{"formula": "amorphous InGaZnO4 (cooled at 3 K/ps)", "case": "O vacancy (charge +1; the missing O was bonded to 1 In, 1 Ga and 2 Zn; nearest metals Zn at 1.9 Å, Ga at 2.0 Å, In at 2.5 Å, Zn at 2.9 Å and Ga at 3.7 Å)", "xc": "DFT-r2SCAN", "remark": "not checked against measurements; a learned potential made the glass; this form is never the stable one in HSE06", "In, Ga and H hyperfine-induced ESR width (SD of the full spectrum about its centre) [mT]": 122.2, "overall ESR hyperfine broadening from In, Ga and H nuclei (standard deviation σ, single dominant nucleus excluded) [mT]": 17.3, "spin participation number divided by the number of atoms in the cell (N ≈ 170)": 0.031}